Calculated properties

Crystal  Space group  Functional  Result
Hf3MoRu2  #123  HSE06  density of states within about 0.2 eV of the Fermi energy 0.555 states/eV per atom; G_H 89.75 GPa; VRH Young's modulus 233.7 GPa; c11 320.6 GPa; c12 169.4 GPa; c13 108.6 GPa
VFeCoGa  F-43m  optB88-vdW+SOC  density of states within about 0.2 eV of the Fermi energy 0.807 states/eV per atom; highest spin moment of any atom 0.549 Bohr magnetons; max. abs. orbital moment on a single atom 0.005 Bohr magnetons